Na2CdSnSe4 in No. 82 was studied in LDA, where its calculated VBM–CBM gap equals 1.22 eV.